DFT results

- amorphous InGaZnO4 of low density (4.75 g/cm³), 11 O atoms (those within 4 Å of the defect) at an O vacancy holding one H (charge +1; as H on metal; the missing O was bonded to 1 Ga and 3 Zn; nearest metals Ga at 1.7 Å, Zn at 2.0 Å, Zn at 2.3 Å, Zn at 2.6 Å and Ga at 3.8 Å): r2SCAN (remark: not checked against measurements; a learned potential made the glass; without the cell's charged background, about 0.2 eV higher per unit of positive charge) mean initial-state O 1s binding-energy shift (relative to the same atoms without the defect) 0.31 eV